crystal	symmetry	case	functional	remark	result
Mg₂TiO₄	Pbam	bismuth substituting for titanium (Bi_{Ti}), 1 in every 4 substituted	MN15-L	-	computed highest occupied to lowest unoccupied eigenvalue gap 0.000 eV
SbAlTe₃	P-1	-	PBEsol+D3(BJ)	-	computed highest occupied to lowest unoccupied eigenvalue gap 0.049 eV
Si₆Ge₅S	P3m1	distant pair	DFT (PBEsol)	-	computed highest occupied to lowest unoccupied eigenvalue gap 0.000 eV
EuMg₂H₆	P4/mmm	cobalt substituting for magnesium (Co_{Mg}), 1 in every 8 substituted	DFT (PBEsol)	-	computed highest occupied to lowest unoccupied eigenvalue gap 0.000 eV
SrCaCr₂O₈	I-4m2	neutral fluorine in an interstitial position (Fᵢ), 36-atom simulation cell	DFT (PBEsol)	-	computed highest occupied to lowest unoccupied eigenvalue gap 0.669 eV
Chevrel-phase Mo₃S₄	-	niobium substituting for molybdenum (Nb_{Mo}), 1 in every 12 substituted	DFT (PBEsol)	-	computed highest occupied to lowest unoccupied eigenvalue gap 0.000 eV
Ca₄ZnSn₂	R-3m	neutral calcium-site vacancy (V_{Ca}) (5-fold site), 28-atom simulation cell	HISS	-	computed highest occupied to lowest unoccupied eigenvalue gap 0.000 eV
Ga₂Te₅	I4/m	niobium substituting for gallium (Nb_{Ga}), with 25% niobium	DD-r2SCANH	doubtful: the moment doesn't fit the electron count, so bands are partly filled on this k-mesh	computed highest occupied to lowest unoccupied eigenvalue gap 0.000 eV; total spin moment per cell 1 μB; largest atomic spin magnetic moment 0.757 μB
Hf3VO8	C2/m	-	hybrid DFT (HSE06)	-	computed highest occupied to lowest unoccupied eigenvalue gap 2.758 eV; largest atomic spin magnetic moment 0.883 μB
ordered PbS₀.₄Se₀.₆	C2/m	neutral lead on the sulfur site (Pb_{S}), 30-atom simulation cell	DFT (PBEsol)	-	computed highest occupied to lowest unoccupied eigenvalue gap 0.000 eV
FrRbMnF₅	Pmmm	iron substituting for manganese (Fe_{Mn}), 1 in every 4 substituted	DFT (PBEsol)	-	computed highest occupied to lowest unoccupied eigenvalue gap 0.235 eV
As4Se3	R-3m	-	HSE06+D3(BJ)	-	computed highest occupied to lowest unoccupied eigenvalue gap 0.000 eV
MgLa₂TiO₆	P2₁/c	europium substituting for lanthanum (Eu_{La}), 1 in every 8 substituted	hybrid DFT (HSE06)	-	computed highest occupied to lowest unoccupied eigenvalue gap 2.912 eV; total spin moment per cell 6 μB; largest atomic spin magnetic moment 5.968 μB
CsK3Mg2Pb2	Pm	-	DFT-LDA	doubtful: the k-points may have missed a band edge, or a crossing of bands	computed highest occupied to lowest unoccupied eigenvalue gap 0.027 eV
ZrMoO₅	C2/c	hydrogen substituting for oxygen (H_{O}) (site 2 of 3), 1 in every 20 substituted	DD-r2SCANH	-	computed highest occupied to lowest unoccupied eigenvalue gap 3.262 eV; total spin moment per cell 1 μB
YInSe₂	R3m	neutral yttrium-site vacancy (V_{Y}), 28-atom simulation cell	DFT-LDA	-	computed highest occupied to lowest unoccupied eigenvalue gap 0.000 eV